[r2SCAN meta-GGA] rhombohedral ordered PbS0.5Se0.5 (No. 166): volume per atom = 28.0 Å³ per atom